N on O's site in amorphous InGaZnO4 of low density (5.53 g/cm³), Fermi level at the conduction band minimum, against ½N2 and ½O2 / HSE06 (remark: a learned potential made the glass; not checked against measurements, and a related check on crystals missed) / standard deviation over sites of the formation energy (charge +1) 0.49 eV / standard deviation over sites of the formation energy (charge -1) 0.19 eV